First-principles data

According to PET-OMAD-S (machine-learned potential), Rb3As (Fm-3m) has a heat of formation of -0.23 eV/atom.
According to optB88-vdW, orthorhombic TaPt (Pmma) has a heat of formation of -0.62 eV/atom.
According to MACE-MPA-0 (machine-learned potential), Y3Zr (Pm-3m) has a heat of formation of 0.11 eV/atom.
According to GGA-PBEsol, TiCu2Ag (P4mm) has a heat of formation of 0.02 eV/atom.
According to r²SCAN+SOC, Pt2Zn4AlSi (P-6m2) has a heat of formation of -0.47 eV/atom.
At the GGA-PBEsol level, monoclinic MgZnPbSnS$_{4}$ (P2/m) shows a heat of formation of -0.71 eV/atom.
According to HSE, orthorhombic BaAgIn$_{2}$Ge (Imm2) has a heat of formation of -0.39 eV/atom.
According to r²SCAN, tetragonal BaGa$_{4}$Ge$_{3}$ (P4/mmm) has a heat of formation of -0.19 eV/atom.